Simulation summary

Task: estimate the r²SCAN result for BaRu3Sn6 (Cmcm).
Answer: elastic constant C11 128 GPa, elastic constant C12 40.8 GPa, elastic constant C13 51.5 GPa, elastic constant C22 134 GPa, elastic constant C23 23.5 GPa and elastic constant C33 166 GPa

Task: estimate the r²SCAN+U result for Pu₂MnBa₃O₉ (P321, #150).
Answer: absolute value of the spin moment μS at the Mn site (SOC included) 3.99 μ_B and absolute value of the spin moment μS at the Pu site (SOC included) 2.80 μ_B

Q: What does r²SCAN give for Ti4Nb4Zn (I4/mmm)?
A: The bare intraband plasma frequency ħω_p is 4.08 eV, the smallest eigenvalue of the unscreened plasma frequency tensor is 3.17 eV, the lowest bulk plasmon energy is 18.91 eV, the −Re(ε)/Im(ε) at a wavelength of 633 nm is 0.26, the solar absorptance of an opaque sample is 34 % and the fraction of daylight transmitted by a 10-nm-thick film is 19 %.

Q: What does r²SCAN give for HoAuIn (P-62m)?
A: The CIE 1976 lightness is 80, the colour parameter a* is -2, the b* is 9 and the chroma in the CIE L*a*b* colour space is 9.